N2O(ads) → NO(ads) + N(ads) on acetylacetonate-covered Ir(111) (3.1 ligands/nm²), 1.61 nm² cell, acac: acetylacetonate / r2SCAN+rVV10//rev-vdW-DF2 (remark: the same calculation in rev-vdW-DF2 missed its lab check on clean surfaces' barriers; an adsorbed state may be short-lived; the layer has a lower arrangement that the search missed; the barrier may be far too high, as the path may not begin at the reactant's lowest pose; the search may have missed a lower arrangement of the layer) / activation barrier from the adsorbed reactant: 1.01 eV
amorphous gallium zinc oxide with an atomic Ga:Zn ratio of 1:5, O atom (bonded to 5 Zn at 1.95 to 2.21 Å), defect-free, quenched sample 3 / r²SCAN (remark: such values missed their lab check; a learned potential made the glass) / quadrupole coupling C_Q of ¹⁷O: 3.25 MHz / field-gradient asymmetry η: 0.54
the aqueous cleavage of the Si-N bond of Si(NH2)2(OH)-NHSiH3 (a cluster model of silicon nitride) by OH⁻, 2 further explicit waters, etchant at 1 mol/L, associative path / r2SCAN-D4/SMD//B3LYP-D4 (remark: this method missed its lab check; the change with temperature is unreliable; ωB97M-V's Si-N barriers are far below those from measured etch rates) / log10 of the Eyring rate per bond in s⁻¹ (80 °C, 1 mol/L of etchant): 3.6
monoclinic ZrO2, Al–La defect pair (Al_Zr–La_Zr), charge -1, spin 1/2, about C1 symmetry, nucleus: La with 7 O at 2.24 to 2.52 Å, part of the defect, 2.5 Å from the atom with the most spin / HSE06 (remark: this charge is never the stable one; the isotropic part lacks core polarization) / isotropic ¹³⁹La hyperfine coupling a: 78.2 MHz / axial ¹³⁹La hyperfine coupling b (A∥ = a + 2b): 19.4 MHz
Ta-terminated (0001) face of θ-TaN, ordered monolayer of the thiol C6H6S (R-SH → RS* + ½ H2, R = phenyl), 3.84 molecules per nm², 2 per cell / rev-vdW-DF2 (remark: this kind of calculation missed its lab check; such tilts were far too large; a ring has leant over, and binds through its carbons) / mean tilt of the tails from the surface normal: 47.5 degrees
the reaction Co(Me-amd)2* → Co(CH3NC(CH3)NCH2)(Me-amd)* + H* on Co/Si-terminated CoSi(100) precovered with 2.6 Me-amd per nm², 1.56 nm² cell, Me-amd: N,N'-dimethylacetamidinate / harmonic transition-state theory on rev-vdW-DF2 (remark: this method missed its lab check on clean surfaces' barriers; the surface itself rearranges; the layer rearranges into a higher form than its reference, and a lower one may exist; may be too fast, as any rise to the separated fragments isn't counted) / log10 of the forward rate constant in s⁻¹ (200 °C): 9.3 / log10 of the forward rate constant in s⁻¹ (300 °C): 10.2 / log10 of the forward rate constant in s⁻¹ (400 °C): 10.9
Br-doped Σ3 (111)[1-10] symmetric tilt grain boundary in bcc Mo, one solute atom per 0.69 nm² / PBEsol (remark: only its sign in r2SCAN was checked against measurements) / Rice-Wang change in the work of separation per solute atom (negative if embrittling) (solute left where the cleavage finds it): -4.29 eV
Y2O3(111) (bixbyite, hydroxylated, bridging OH: 3.1 nm⁻²), C atom (in C2H3O2; bonded to 2 O and C) of reacted acetic acid (split into C2H3O2 (on Y) and H (on O)), coverage 0.52 per nm² / r2SCAN ΔSCF on r2SCAN+rVV10 geometries (remark: not checked against measurements; other products may be lower) / initial-state part of the C 1s shift (relative to C bonded to 2 O and C in gaseous AcOH): -0.61 eV
amorphous indium gallium oxide with an atomic In:Ga ratio of 3:1, O atom (bonded to 4 In at 2.15 to 2.44 Å), defect-free, quenched sample 8 / HSE06 on r2SCAN geometries (remark: such values missed their lab check; a learned potential made the glass; the sign means little, as η is near 1) / quadrupole coupling C_Q of ¹⁷O: 2.80 MHz
4H-SiC, B–B defect pair (B_Si–B_Si), 4H polytype, charge -1, C1 symmetry, local vibrational mode: the highest of 5, mostly of atoms other than the defect's B and B, in a phonon gap / r²SCAN / share of the mode's kinetic energy (on a C 1.65 Å from the defect's B): 0.33 / share of the mode's kinetic energy (on a C 1.67 Å from the defect's B): 0.15 / share of the mode's kinetic energy (on a nearby C): 0.06 / share of the mode's kinetic energy (on a C 1.66 Å from the defect's B): 0.06 / share of the mode's kinetic energy (on a C 1.75 Å from the defect's B): 0.04
wurtzite AlN (P63mc), S on N's site next to Zr on Al's site, charge -1, spin 1/2, about C1 symmetry, nucleus: Zr with 4 N at 2.13 to 2.50 Å and 1 S at 2.42 Å, part of the defect and with the most spin / DD-PBE0 on HSE06 geometries (remark: not checked against measurements; the ground state is unsure) / quadrupole coupling eQVzz/h of ⁹¹Zr: 5.55 MHz
baddeleyite-type HfO2, In–Zr defect pair (In_Hf–Zr_Hf), charge +1, spin 1, about C1 symmetry, nucleus: In with 6 O at 2.08 to 2.33 Å, part of the defect, 2.2 Å from the atom with the most spin / HSE06 / quadrupole coupling eQVzz/h of ¹¹⁵In: 125 MHz / field-gradient asymmetry η: 0.87 / net spin on the atom (in its Voronoi cell): -0.003 electrons / net s spin on the atom (in its PAW sphere): -0.008 electrons / net p spin on the atom (in its PAW sphere): -0.008 electrons / net d spin on the atom (in its PAW sphere): 0.007 electrons
α-cristobalite SiO2(101) with 4.9 single silanols per nm², one impact of a neutral 25 eV Ar atom, incident along the normal, aimed at a point 0.1 Å from the highest Si atom, on a line that passes 0.87 Å from O at the top and 1.68 Å from H 0.1 Å above the top, slab at 0 K, depths below the host's highest atom, negative above it / r2SCAN molecular dynamics (remark: the total energy wasn't well conserved; one trajectory, not a mean) / kinetic energy of the projectile (at 1.2 fs): 25.00 eV / kinetic energy of the projectile (at 7.1 fs): 24.83 eV / kinetic energy of the projectile (at 13 fs): 23.34 eV / kinetic energy of the projectile (at 20.4 fs): 15.46 eV / kinetic energy of the projectile (at 28.4 fs): 9.96 eV / kinetic energy of the projectile (at 39.4 fs): 4.05 eV
pristine W(110), band of the C-H stretch of CH bonded to two C and W (mixed with the C-H stretch of CH bonded to two C and two W; the 3rd highest in wavenumber of 3 such; one mode per cell) at the reacting site after the step aniline → NHPh* + H* (aniline dissociates at a bond to H), 1.1 nm² cell / r2SCAN+rVV10 (remark: not checked against measurements; the product may have lower forms) / infrared intensity (per cell, field normal to the surface): 0.1 km/mol
tetragonal P42/nmc HfO2 with N occupying 3.12% of anion sites and compensating V_O on 1.56% of O sites, clamped to the polar phase's (001) plane at 0% biaxial strain, in its own lowest orientation, Hf32O61N2 cell / r2SCAN+rVV10 (remark: not checked against measurements; the tetragonal cell is distorted, and is tetragonal only on average) / mean optical permittivity: 4.80
CH2CCHC on the Al-terminated (10-11) surface of Ni2Al3 / rev-vdW-DF2 (remark: this method missed its lab check) / formation energy (against CH4(g) and H2(g)): 4.21 eV
amorphous indium gallium oxide with an atomic In:Ga ratio of 2:1, H atom (neighbours In at 1.91 Å (which has 5 O), In at 1.95 Å (5 O); nearest O at 2.56 and 2.57 Å) at an O vacancy holding two H (charge 0; as two H on metals; the missing O was bonded to 4 In; nearest metals In at 2.2 Å, In at 2.2 Å, In at 2.3 Å, In at 2.4 Å and Ga at 3.7 Å) / r²SCAN (remark: such values missed their lab check, which had only other elements; a learned potential made the glass) / quadrupole coupling C_Q of ²H: 0.037 MHz / field-gradient asymmetry η: 0.85
wurtzite GaN, B–N defect pair (B_Ga–N_i), charge +3, Cs symmetry / HSE06 at r2SCAN's lattice / mean distance from N to 2 N neighbours (for the defect's N): 1.305 Å / mean distance from B to 3 N neighbours (for the defect's B): 1.462 Å
amorphous indium zinc oxide with an atomic In:Zn ratio of 1:2, Zn atom (bonded to 4 O; 3.20 Å from the defect) at interstitial H (charge -1; as H on metal; nearest metals Zn at 1.7 Å, Zn at 1.8 Å, In at 2.9 Å, Zn at 3.0 Å and Zn at 3.2 Å) / LAK on r2SCAN geometries (remark: such values missed their lab check; a learned potential made the glass; usually not the lowest form at this charge) / quadrupole coupling C_Q of ⁶⁷Zn: 45.3 MHz
MgZnO2 (Pmc21) with Sb replacing 6.25% of the Zn atoms, i.e. 1.3×10²¹ Sb atoms per cm³, ordered alloy, periodic array of neutral dopants, at the undoped r2SCAN lattice, site symmetry m, no spin-orbit coupling / LAK on r2SCAN geometries (remark: not checked against measurements; another form is close in energy, and other methods may prefer it) / spectral weight kept by the unfolded band (at the Fermi surface): 64 % / share of the band on Sb (at the Fermi surface): 15 % / share of the band on the replaced atom before doping (at the Fermi surface): 2.0 %
bare Ta(110), ordered monolayer of the phosphonic acid C4H11O3P (R-PO(OH)2 → RPO3H* + ½ H2, R = butyl), 3.72 molecules per nm², 2 per cell / BEEF-vdW on rev-vdW-DF2 geometries (remark: this kind of calculation missed its lab check; such changes were mostly too negative) / change in work function on coating: -2.67 eV
a-InGaZnO (In:Ga:Zn = 2:1:3), In atom (bonded to 5 O at 2.04 to 2.26 Å), defect-free, quenched sample 5 / HSE06 on r2SCAN geometries (remark: such values missed their lab check, which had only other elements; a learned potential made the glass) / quadrupole coupling C_Q of ¹¹⁵In: 290 MHz
(111) twin-boundary diffusion of interstitial O in MnP-type NiSi / PBEsol (remark: not checked against measurements) / migration barrier (along [1-10]): 1.68 eV / migration barrier (in the plane, perpendicular to [1-10]): 1.68 eV
Ga_Si substitutional defect near the Si3N4/Al0.25Ga0.75N interface, polar-face model, 1.7 Å into the amorphous Si3N4 from interface 1, the metal face, (0001), of Al0.25Ga0.75N against Si3N4, at a site bonded to 4 N / TASK (remark: one site in one model; shallow levels aren't counted) / stable charge with the Fermi level at the VBM of Al0.25Ga0.75N: 0.00 e / stable charge with the Fermi level at the CBM of Al0.25Ga0.75N: -1 e